When the band of the scissor of CH2 bonded to C and Mo (one mode per cell) at the reacting site after the step O-MoCl4* + AlEt3 → O-MoEtCl3* + AlEt2Cl (earlier: MoCl5 binds at O-H and loses Cl as HCl) on alpha-cristobalite SiO₂ (101) surface carrying 4.9 × 10¹⁴ single silanols/cm² (1.6 nm² cell) is calculated with r²SCAN+rVV10 (remark: such values missed their lab check in r2SCAN+rVV10; the product may have lower forms), the harmonic frequency is 1430 cm-1.